First-principles data

At the DFT (PBEsol) level, Ti$_{3}$TaC$_{3}$ (space group Cmcm, orthorhombic) shows a near-Fermi-level density of states (DOS, window half-width ≈ 0.4 eV) of 0.359 states/eV per atom, a Hill-averaged shear modulus G$_{H}$ of 145.9 GPa, a polycrystalline Young's modulus (Hill) of 363.7 GPa, a ν (Hill average) of 0.246, a polycrystalline P-wave velocity of 7.590 km s⁻¹ and a polycrystalline transverse sound velocity of 4.404 km s⁻¹. According to optPBE-vdW, Co$_{2}$Cu$_{5}$Ni$_{5}$ (space group C2/m, monoclinic) has a near-Fermi-level density of states (DOS, window half-width ≈ 0.4 eV) of 1.102 states/eV per atom, a spin polarization ratio near the Fermi energy of -53.58 % and a maximum spin magnetic moment on a single atom of 1.682 Bohr magnetons.